DFT results

When Co5Ag3 (P3m1) (FM) is calculated with PBEsol, the heat of formation is 0.3 eV per atom.

When Pd12AuGe3 (P4/mmm) is calculated with PET-OMat-S (machine-learned potential), the heat of formation is -0.3 eV per atom.